Calculated properties

Within r2SCAN, Zr4AlN2 (space group P63/mmc) (remark: the magnetic order is undecided) is found to have a total magnetic moment per atom of 0.08 μ_B/atom. tetragonal ZrTi<sub>2</sub>Ga<sub>5</sub> intermetallic (space group P4/mbm) was studied in r²SCAN+rVV10, where its total magnetic moment per atom equals 0.00 μ_B/atom. Within LAK, orthorhombic Nb<sub>2</sub>Be<sub>3</sub>Si (niobium beryllium silicide) (space group Fmmm) is found to have a D<sub>calc</sub> of 5.38 g/cm3 and a density of states at the Fermi energy of 0.20 per eV per atom. monoclinic InRuO<sub>4</sub> (indium ruthenium oxide) (space group P2<sub>1</sub>/c) was studied in r2SCAN, where its modulus of rigidity equals 82 GPa and its tensile modulus equals 217 GPa. ZnBeGe2N4 (space group Pmn21) was studied in HSE06, where its calculated bandgap equals 3.85 eV. monoclinic Mg<sub>2</sub>CdTe<sub>3</sub> (magnesium cadmium telluride) (space group Cc) was studied in DD-r²SCANH with spin-orbit coupling, where its calculated bandgap equals 3.04 eV. Within HSE06, cubic ordered In<sub>0.75</sub>Al<sub>0.25</sub>As (space group P-43m) is found to have a calculated E<sub>g</sub>^dir of 1.03 eV. The (331) surface of Ni2VAl (space group Fm-3m) (no spin) was studied in r2SCAN, where its WF equals 4.66 eV.